r2SCAN+rVV10 gives a shorted capacitor of wurtzite Al0.67Sc0.33N (0001) between Ti-ended TiN(111) electrodes (8 cation planes thick, ordered alloy with zigzag chains of the rarer cation, rock-salt TiN strained to fit the film, single domain, with 1/3 O added for each outermost cation at its top interface, polarized toward the top interface) (remark: not checked against measurements; the electrode is strained by up to 5.6%) an out-of-plane electric field in the film (negative if it opposes the polarization) of 5.3 MV/cm. r2SCAN gives a Ga atom (neighbours O at 1.80, 1.92 and 1.93 Å; H at 1.53 Å; nearest metal Ga at 2.89 Å; 1.53 Å from the defect) at an O vacancy holding two H (charge +2; as one H on metal and a hydroxyl; the missing O was bonded to 2 In and 1 Ga; nearest metals Ga at 1.9 Å, In at 2.3 Å, In at 2.4 Å, In at 3.4 Å and Ga at 3.5 Å) in amorphous In-Ga-O with In:Ga = 1:2 (remark: not checked against measurements; a learned potential made the glass; includes a lasting rearrangement of the glass; without the cell's charged background, about 0.2 eV higher per unit of positive charge; with the core hole its sign may differ) an initial-state Ga 1s binding-energy shift (relative to its element's mean in the defect-free film) of 0.12 eV and an initial-state Ga 1s binding-energy shift (relative to the same atom without the defect) of -0.08 eV. DD-RSH-CAM predicts that Mn on Zr's site in HfZrO4 [Cmmm] (remark: the carriers may be the host's own; a charge may not be stable; this method missed its lab check) has a highest stable charge of 3 e. transition-state theory on RPBE//r2SCAN+rVV10 gives the etch step (*Ge)(*GeF)GeF2 + H2O(g) → (*Ge)GeF2(OH) + *GeHF (H2O breaking the Ge-Ge chain bond; once the site has reacted with 1 F2) on Ge(110), with one F on each top Ge atom (1.36 nm² cell) (remark: r2SCAN+rVV10 missed its lab check on barriers) a log10 of the rate of crossing the barrier in s⁻¹ (from the gas at 1 Torr, per free site, 25 °C) of -17.3, a log10 of the rate of crossing the barrier in s⁻¹ (from the gas at 1 Torr, per free site, 250 °C) of -9.3, a log10 of the rate of crossing the barrier in s⁻¹ (from the gas at 1 Torr, per free site, 600 °C) of -4.9 and a log10 of the rate constant of crossing the barrier in s⁻¹ (from the adsorbed state, 25 °C) of -8.7. PBEsol predicts that the band of the antisymmetric Ru-C stretch of CH bonded to two C and Ru (the lower in wavenumber of 2 such; 3 modes per cell) at the reacting site after the step RuCp2 → C10H9Ru* + H* (RuCp2 dissociates at a C-H bond of a ring) on Ru(0001), with a quarter layer of O in hcp hollows (2×2) (cell area 1.0 nm²) (remark: not checked against measurements; the product may have lower forms) has an infrared intensity (per cell, field normal to the surface) of 2.6 km/mol. PBEsol on r2SCAN geometries gives the recoil ejection of Cl from the surface of slab of Si(100)-(2×1) with each dimer atom capped by one H and HCl subsequently added at an areal density of 5.1 nm⁻² (topmost Cl, bonded to 1 surface Si atom, initial velocity along the outward normal, 1.18 nm² supercell, T = 0 K) (remark: the same calculation in r2SCAN missed its lab check on differences between elements' cohesive energies) a frozen-atom removal energy (to take neutral Cl far away with every atom frozen) of 4.71 eV. r2SCAN+rVV10 gives magnesium cluster (n = 4) on a bare WC(0001) substrate with an tungsten-terminated surface (most stable configuration found, no reaction with the surface) (remark: this method missed its lab check; the program warned about an electronic state) an energy to detach one atom as an isolated adatom of 0.24 eV. HSE06 predicts that Pt on Al's site in α-Al2O3 [R-3c] (charge -2, spin 1/2, about C1 symmetry, nucleus: O with 3 Al at 1.79 to 1.88 Å and 1 Pt at 2.12 Å, 2.12 Å from the atom with the most spin) (remark: this charge is never the stable one) has a net p spin on the atom (in its PAW sphere) of 0.067 electrons. HSE06 predicts that an In vacancy close to the interface between Al<sub>2</sub>O<sub>3</sub> and the cation-terminated (001) surface of In<sub>0.5</sub>Ga<sub>0.5</sub>As (9.3 Å into the In0.5Ga0.5As from interface 2, the lower cation-terminated (001) face of In0.5Ga0.5As against Al2O3, at a site bonded to 4 As) (remark: one site in one model; one charge is only metastable; the defect moves or rebonds away from this site; not converged with the cell's size; this method missed its lab check; includes rebonding) has a vertical level above valence band of In0.5Ga0.5As (charge 0 to +1) of 0.23 eV, a relaxation energy after the vertical transition (charge 0 to +1) of 0.46 eV and a mass-weighted displacement ΔQ between the charge states (+1/0) of 8.4 amu^½ Å. r2SCAN gives an In atom (bonded to 7 O; to 6 O without the defect; 3.10 Å from the defect) at an O vacancy holding two H (charge +2; as one H on metal and a hydroxyl; the missing O was bonded to 1 In and 3 Zn; nearest metals Zn at 1.9 Å, Zn at 2.0 Å, In at 2.2 Å, Zn at 2.2 Å and Zn at 2.8 Å) in amorphous In-Zn-O with In:Zn = 1:2 (remark: not checked against measurements; a learned potential made the glass; without the cell's charged background, about 0.2 eV higher per unit of positive charge; with the core hole its sign may differ) an initial-state In 1s binding-energy shift (relative to its element's mean in the defect-free film) of -0.06 eV and an initial-state In 1s binding-energy shift (relative to the same atom without the defect) of 0.20 eV. HSE06 gives the (Ga<sub>Mg</sub> + V<sub>Mg</sub>) complex in MgO [Fm-3m] (charge +1, spin 1, about C2v symmetry, nucleus: Ga with 6 O at 1.97 to 2.10 Å, part of the defect, 3.57 Å from the atom with the most spin) (remark: the isotropic part lacks core polarization) an isotropic ⁶⁹Ga hyperfine coupling a of -2.38 MHz and an axial ⁶⁹Ga hyperfine coupling b (A∥ = a + 2b) of 0.22 MHz. r2SCAN+rVV10 predicts that HBr adsorbed on AlN(0001) with OH on 3/4 of the top Al atoms and H<sub>2</sub>O on the remaining 1/4 (adsorbed without dissociation, 1.00/nm²) (remark: the slab has an unscreened polarization field; the surface is metastable, as it has a lower form; at best metastable, as a reacted form is lower in r2SCAN+rVV10) has a net Bader charge on the adsorbate of -0.01 e and a vacuum level shift on adsorption of 0.25 eV.